Calculated properties

At the DD-PBE0 on HSE06 geometries level, a Be atom occupying a Ga lattice site (Be(Ga)) in monoclinic Ga2O3 (charge +1, spin 1, on the Ga site with 4 O at a mean 1.84 Å, about C1 symmetry, nucleus: Ga with 6 O at 1.92 to 2.15 Å, 2.15 Å from the atom with the most spin, mean of 2 alike) (remark: a lower, rearranged state exists) shows a ⁶⁹Ga quadrupolar coupling constant C_Q of 27.3 MHz and a site spin magnetisation (Voronoi-cell integration) of -0.006 electrons.
At the DD-r2SCAN level, the F-Mg pair (F(O)–Mg(Al)) in θ-Al2O3 (C2/m) (ground-state configuration in each charge state) (remark: the supercell may bias an open shell's anisotropy; not checked against measurements) shows a sensitivity of the defect formation energy to biaxial tensile strain in the (001) plane, charge state +1, electron chemical potential at the VBM of -147 meV/% and a linear coefficient of E_f(ε) for uniaxial stress in the [100] direction, ε > 0 in tension, charge state +1, ε_F at the VBM of -28 meV/%.
According to r2SCAN + one-dimensional multiphonon theory with HSE06 coupling, vanadium (V, which isn't a vacancy) on Si's site next to a vacancy of Si in 4H-SiC (P63mc) (on the hexagonal site of Si and the quasi-cubic site of Si, net spin 1 μB at charge -2 and 0 μB at charge -3) (remark: the spin is unsure; may be a broken-symmetry spin state; such values missed their lab check badly, and real capture can be far faster) has a direct nonradiative multiphonon electron capture cross section at T = 300 K, initial charge state -2 of 4.7e-20 cm².
At the rev-vdW-DF2 level, the reaction Rh(EtCp)(chd)* + O* → Rh(cyclo[C(CHCH3)CHCHCHCH])(chd)* + OH* on Rh(211) precovered with 7.9 O per nm² (1.78 nm² cell, chd: 1,3-cyclohexadiene) (remark: the layer rearranges into a higher form than its reference, and a lower one may exist) shows a C–H distance in the transition state, breaking bond of 1.34 angstrom, a H-O separation at the saddle point for the nascent bond of 1.21 angstrom, an imaginary frequency of the transition state (magnitude, rigid slab) of 1208 cm^-1, a net Bader charge on the adsorbate in the activated complex of 0.06 e and a zero-point vibrational energy correction to the forward reaction barrier of -0.14 eV.
According to HSE06-D3(BJ) on r2SCAN+rVV10 geometries, one HF molecule on free-standing monolayer 1H-MoS2 with a vacancy of one Mo and three of its S neighbours (cut from the upper face) (physisorbed above the sheet, at its energy minimum) (remark: the defect has reconstructed, with an atom moved to another site; the molecule can also react with the sheet) has a calculated zone-center energy gap in a periodic sheet of 77 atoms of 1.43 eV.
According to r²SCAN, Ru (P63/mmc) (in shear on (11-20) along [0001], other stresses relaxed) has a d(Ru–Ru) (most elongated Ru–Ru bond, shear strain γ = 0%) of 2.641 angstrom, a d(Ru–Ru) (most elongated Ru–Ru bond, shear strain γ = 1.4%) of 2.657 angstrom, a d(Ru–Ru) (most elongated Ru–Ru bond, shear strain γ = 3.5%) of 2.682 angstrom, a d(Ru–Ru) (most elongated Ru–Ru bond, shear strain γ = 7%) of 2.727 angstrom and a d(Ru–Ru) (most elongated Ru–Ru bond, shear strain γ = 10.5%) of 2.778 angstrom.
According to DD-r2SCAN, the Y-Zr pair (Y(Al)–Zr(Al)) in AlN (ground-state configuration in each charge state) (remark: not checked against measurements) has a lowest principal value of the force dipole tensor at defect charge q = +1, Fermi level at the top of the valence band (positive when it dilates the crystal) of 26.5 eV, an intermediate principal value of the elastic dipole tensor (positive = expansive) for charge state +1, Fermi level at the VBM of 29.8 eV and an elastic dipole tensor, max. principal value (q = +1, E_F at VBM, > 0 for expansion) of 30.2 eV.
According to optB86b-vdW on r2SCAN geometries, Rh migration by the interstitial mechanism in NiSi2 (Fm-3m) (remark: not checked against measurements) has an E_m (3D) of 2.56 eV and a solution energy at the highest saddle point, relative to bulk Rh of 2.76 eV.
At the DD-r2SCAN level, a Zn atom occupying a Hf lattice site (Zn(Hf)) in zircon-type HfSiO4 (N↑ − N↓ equivalent to 0 μB at q = 0 and 1 μB at q = -1, higher-lying local minimum at q = -1) (remark: a lower electronic state was found; one charge is never the lowest (negative U); such values missed their lab check) shows a Franck–Condon shift d_FC in charge state 0, from the geometry of charge state -1 of 2.76 eV and a Franck–Condon shift d_FC in charge state -1, from the geometry of charge state 0 of 5.15 eV.
At the HSE06 at r2SCAN's lattice level, the Si-Zr pair (Si(Y)–Zr(Y)) in bixbyite Y2O3 (defect charge -2, C1 point symmetry) shows an average distance between the defect Si atom and 2 neighboring O atoms of 1.786 angstrom.
According to HSE06 on r2SCAN geometries, a Ga atom (bonded to 4 O at 1.85 to 1.87 Å) in amorphous gallium-zinc oxide (1:1 Ga:Zn) (undefected host, quenched structure no. 5) (remark: such values missed their lab check; a learned potential made the glass) has a NQCC C_Q for Ga-71 of 7.4 MHz.
At the r²SCAN level, a Pt atom occupying an Al lattice site (Pt(Al)) in Al3YN4 (Cm) (ordered-alloy cell, site 2a, N coordination number 4, mean interatomic distance to these N atoms 1.95 Å) (remark: this charge state isn't settled) shows a QTAIM charge of the Pt atom with the defect in the +1 charge state of 0.69 e.
According to PBEsol ΔSCF on r2SCAN+rVV10 geometries, a Hf atom (in C2H7Cl2HfN2; bonded to 2 N and 2 Cl, and to 2 O of the surface) of the adsorbed product of the step O-HfCl3* + Me2NNH2 → O-HfCl2(NHNMe2)* + HCl (earlier: HfCl4 binds at O-H and loses Cl as HCl) on α-cristobalite SiO2(101) with 4.9 Q³ silanols/nm² (surface concentration Γ = 0.61 nm⁻²) (remark: not checked against measurements; the product may have lower forms; less sure for a transition metal in a compound) has a Hf 4f7/2 BE shift from Hf with 4 bonded Cl neighbors in HfCl4 vapor of -1.93 eV.
According to HSE06 on r2SCAN+rVV10 geometries, polar o-Hf0.5Zr0.5O2 with 6.25% of the cations replaced by Sr and 3.12% of the O sites left vacant as compensation ((001) film, biaxial strain ε = 0%, one Hf15Zr15Sr2O62 quasirandom cell, lowest-lying unconstrained +P to −P path found, 32 f.u.) has a calculated VBM–CBM gap (at the transition state) of 5.3 eV.
According to r2SCAN ΔSCF on HSE06 geometries, an O atom (bonded to 1 Si at 1.60 Å and 1 Ga at 1.84 Å with an angle of 129°; 2.9 Å from the defect's centre; 1.0 Å into the amorphous SiO2 from the interface) at an N vacancy (charge -1; 0.6 Å into the GaN from the interface) in a stack of SiO2/GaN(1-100) stack (remark: atoms' shifts narrowly missed their lab check; one small model of the interface) has an O 1s CLS vs. the same atom with the defect absent of -0.72 eV.
According to r²SCAN, Co on Ge's site in rutile GeO2 (P42/mnm) (net spin 0 μB at charge -1 and 1 μB at charge -2, in a metastable form at charge -2) (remark: a lower electronic state was found; one charge would lose its carrier to a band; from an extrapolated curve; such values missed their lab check) has a Franck–Condon shift d_FC in charge state -2, from the geometry of charge state -1 of 0.90 eV and a S (q = -2, from the q = -1 geometry) of 13.
According to r2SCAN+rVV10 on rev-vdW-DF2 geometries, an ordered monolayer of the thiol C6H5F9S (R-SH → RS* + ½ H2, R = 1H,1H,2H,2H-perfluorohexyl) on bare Au(111) surface (Γ = 2.75 molecules nm⁻², 1/cell) (remark: this kind of calculation missed its lab check; without the metal adatoms that real thiolates bind; such changes were mostly too negative; without the herringbone reconstruction) has a Φ_coated − Φ_uncoated of -0.23 eV.
According to r²SCAN, (100) cleavage through a layer of substitutional Au on Mo sites in Mo (Im-3m) (Au areal density 2.52 nm⁻², i.e. 1 per 4 in-plane primitive cells, uncharged cell, interlayer spacing 1.58 Å at the cut) (remark: not checked against measurements; r2SCAN probably overstates the clean faces' magnetism) has a relaxed work of separation W_sep (both surfaces combined) of 5.69 J/m2.
According to HSE06 on r2SCAN geometries, a Zn atom (bonded to 4 O; 2.46 Å from the defect) at an O vacancy holding two H (charge +2; as one H on metal and a hydroxyl; the missing O was bonded to 1 Ga and 3 Zn; nearest metals Ga at 1.7 Å, Zn at 2.1 Å, Zn at 2.1 Å, Zn at 2.3 Å and Zn at 3.4 Å) in amorphous gallium-zinc oxide (1:5 Ga:Zn) (remark: such values missed their lab check; a learned potential made the glass) has a ⁶⁷Zn quadrupole coupling constant (C_Q) of -24.7 MHz.
According to r²SCAN, an O atom (bonded to 1 In and 2 Ga; 2.77 Å from the defect) at an O vacancy (charge 0; the missing O was bonded to 3 In and 1 Ga; nearest metals Ga at 1.6 Å, In at 2.0 Å, In at 2.6 Å, In at 2.6 Å and In at 3.6 Å) in a-InGaZnO (In:Ga:Zn = 3:2:1) (remark: not checked against measurements; a learned potential made the glass; with the core hole its sign may differ) has an initial-state O 1s core-level binding energy shift relative to the O average in the defect-free film of 0.05 eV and a defect-induced initial-state shift in the O 1s binding energy of the same atom of -0.12 eV.
At the r2SCAN molecular dynamics level, the recoil ejection of HfF from the surface of fluorinated monoclinic HfO2(-111), with 18.3 F per nm² (kick along the outward normal to the group HfF as a whole with ligands that it shared with its neighbours, which has 3 Hf-O, 3 Hf-F and 1 F-Hf bonds to the surface and whose Hf lies 2.23 Å below the highest atom, 1.31 nm² cell at 0 K, one trajectory after a recoil of 22.28 eV, the departing fragment being the kicked atoms with any ligands that hung on them, less any that have broken away) shows a rise of the departing fragment at 103.39 fs of 3.53 angstrom, a rise of the departing fragment at 127.19 fs of 4.03 angstrom, a rise of the departing fragment at 151.1 fs of 4.51 angstrom, a rise of the departing fragment at 179.19 fs of 5.04 angstrom, a rise of the departing fragment at 206.18 fs of 5.53 angstrom and a rise of the departing fragment at 233.1 fs of 6.01 angstrom.
At the r²SCAN level, an O atom (bonded to 3 In and 1 Zn; 3.70 Å from the defect) at interstitial H (charge +1; as a hydroxyl; nearest metals Zn at 2.4 Å, In at 2.5 Å, In at 2.6 Å, In at 2.7 Å and Zn at 2.8 Å) in amorphous indium-zinc oxide (2:1 In:Zn) (remark: not checked against measurements; a learned potential made the glass; without the cell's charged background, about 0.2 eV higher per unit of positive charge; with the core hole its sign may differ) shows an initial-state O 1s core-level binding energy shift relative to the O average in the defect-free film of -0.21 eV and a defect-induced initial-state shift in the O 1s binding energy of the same atom of 0.32 eV.
According to HSE, a Si atom occupying an O lattice site (Si(O)) in bixbyite In2O3 (charge state +4, Si relaxed off-center, resembling an interstitial–vacancy pair) has a Si–O distance (4th nearest O among the neighbors of Si and of its original site) of 1.65 angstrom, a stretching constant k(Si–O) for the 4th nearest O among atoms neighboring Si or its starting site of 21.0 eV/Å², an interatomic distance from Si to each of its 2 nearest In among the neighbours of Si and of its original site of 2.84 angstrom, a k_stretch(Si–In) for the 2 nearest In neighbouring Si or its starting site of 5.7 eV/Å², an interatomic distance from Si to its 3rd nearest In among the neighbours of Si and of its original site of 2.88 angstrom and a stretching constant k(Si–In) for the 3rd nearest In among atoms neighboring Si or its starting site of 4.3 eV/Å².
According to r2SCAN on HSE06 geometries, a W atom occupying an In lattice site (W(In)) in ZnGaInO4 (P2/m) (Ga and Zn ordered in rows, charge +2, spin 1/2, on the In site with 6 O at a mean 2.19 Å, about Ci symmetry, nucleus: Zn with 4 O at 1.96 to 2.06 Å, 3.58 Å from the atom with the most spin, mean of 2 alike) (remark: sensitive to the k-mesh; the isotropic part lacks core polarization) has an isotropic hyperfine coupling constant of ⁶⁷Zn of 4.70 MHz and a b(⁶⁷Zn) (hyperfine convention A∥ = a + 2b) of 0.28 MHz.
According to r2SCAN-D4//ωB97X-D3(BJ), RhCl(CO)2 + SiF4 → RhF(CO)2 + SiClF3 (gas-phase ligand exchange) (remark: not checked against measurements) has an enthalpy of the singlet transition state for step 1 of 2 relative to the separated reactants at 298 K of -6.9 kJ mol⁻¹.
At the HSE level, the F-F pair (F(O)–F(O)) in monoclinic ZrO2 (P21/c) (charge +1, spin 1/2, on the O site with 3 Zr at a mean 2.09 Å and the O site with 3 Zr at a mean 2.09 Å, about C1 symmetry, nucleus: F with 3 Zr at 2.20 to 2.29 Å and 1 O at 2.49 Å, part of the defect, 2.21 Å from the atom with the most spin) shows a site spin magnetisation (Voronoi-cell integration) of 0.014 electrons and a PAW-sphere p spin population of the atom of 0.002 electrons.
At the r²SCAN level, an In atom (bonded to 5 O at 2.06 to 2.33 Å) in amorphous In-Zn oxide (In:Zn = 1:1) (defect-free, quenched sample 7) (remark: such values missed their lab check, which had only other elements; a learned potential made the glass; the sign means little, as η is near 1) shows a ¹¹⁵In C_Q of -165 MHz and a η_Q of 0.92.
According to LAK on r2SCAN geometries, an H atom (of a hydroxyl; nearest O at 0.982 and 1.76 Å; its O has Ga at 1.86 Å (which has 5 O), In at 2.26 Å (6 O)) at interstitial H (charge +1; as a hydroxyl; nearest metals Ga at 2.3 Å, Ga at 2.5 Å, Ga at 2.7 Å, In at 2.9 Å and In at 3.1 Å) in amorphous indium-gallium oxide (1:5 In:Ga) (remark: such values missed their lab check, which had only other elements; a learned potential made the glass) has a NQCC C_Q for ²H of 0.236 MHz and a η_Q of 0.03.
At the r2SCAN on r2SCAN+rVV10 geometries level, an unsupported 6-cation-layer (100) slab cleaved from ferroelectric o-ZrO2 (Pca21) (polar c axis, 1×2 surface cell (51 Å²), unpassivated, 2 Ga_Zr + 1 V_O per cell, Ga in the surface cation layer) (remark: the same calculation in r2SCAN+rVV10 missed its lab check; the doped film is only metastable; the doped film is only metastable with the dopants in the middle) shows a segregation energy per Ga atom from the film center, negative if favored of -1.105 eV per Ga.
According to r2SCAN+rVV10, an unsupported 8-cation-layer (011) slab cleaved from ferroelectric o-Hf0.5Zr0.5O2 (Pca21) (pristine surfaces, applied biaxial strain +1.5%, c-axis polarization, Hf and Zr occupying alternate cation planes) (remark: not checked against measurements; it may have no barrier to the lower form; only metastable) has an eff. coordination no., cation layer 1 from the positive-polarization side of 4.4, an eff. coordination no., cation layer 2 from the positive-polarization side of 6.3, an eff. coordination no., cation layer 3 from the positive-polarization side of 6.5, an eff. coordination no., cation layer 4 from the positive-polarization side of 6.5, an eff. coordination no., cation layer 5 from the positive-polarization side of 6.3 and an eff. coordination no., cation layer 6 from the positive-polarization side of 6.4.
At the level of a mean-field microkinetic model on optB88-vdW//rev-vdW-DF2 (worse than guessing on published processes), the thermal Ni(tmeda)Cl2/B2H6 ALD process for Ni on Ni(111) (doses: 10 Pa for 2 s then 100 Pa for 10 s, with 5 s purges, tmeda: tetramethylethylenediamine) (remark: this model missed its lab check; the model has no sink for the precursor's carbon, so any that stays limits growth; saturation is unsure, as dense layers rebuild the surface; unlimited, CVD-like growth from an endless supply of gas, with solid C favoured; growth counts as unlimited only by its amount, and may be saturated) shows a net Ni deposition per ALD cycle at 400 °C of 36 atoms/nm².
According to HSE06 ΔSCF on HSE06+D3(BJ) geometries, an S atom (bonded to 3 Mo at 2.38 to 2.39 Å; 3.1 Å from the defect's centre; 1.6 Å into the monolayer MoS2 from the interface) at S on O's site (charge 0; 1.0 Å into the amorphous Al2O3 from the interface) in a stack of amorphous Al2O3/monolayer MoS2 stack (remark: atoms' shifts narrowly missed their lab check; one small model of the interface) has a S 2p CLS vs. the same atom with the defect absent of -0.08 eV.